According to r²SCAN, Rh at the Σ7 [-111] symmetric tilt boundary with a (321) boundary plane in bcc Mo (solute on the Mo site 2.3 Å away from the interface plane, boundary area of 0.93 nm² per solute atom) (remark: this method missed its lab check) has a segregation energy relative to a substitutional site in bulk Mo (negative = favorable segregation) of -0.30 eV.